{"formula": "Co3Cu3Sn2", "sg": "Amm2", "xc": "PET-OMat-S (machine-learned potential)", "remark": "without LO-TO splitting", "highest phonon wavenumber at q = 0 (without LO–TO splitting) [cm⁻¹]": 237}